Within transition-state theory on optB88-vdW//r2SCAN+rVV10 (no better than guessing on published processes), the initial uptake of bis(ethylcyclopentadienyl)ruthenium after the inhibitor chlorotrimethylsilane (100 Pa; a layer with a one-molecule gap in each cell wherever it stays) on bare TiN(100) compared with a-Si$_{3}$N$_{4}$ terminated by 4.3 NH$_{2}$ and 4.3 NH groups per nm² (precursor at 10 Pa) (remark: r2SCAN+rVV10 missed its lab check on sticking probabilities; first steps on ideal surfaces, not a film's selectivity; one patch of a glass that a learned potential made; the slab has a lower form; this approach missed its lab check on selectivity) is found to have a log10 of the uptake rate on TiN(100) over that on Si$_{3}$N$_{4}$ at 150 °C of 20.4.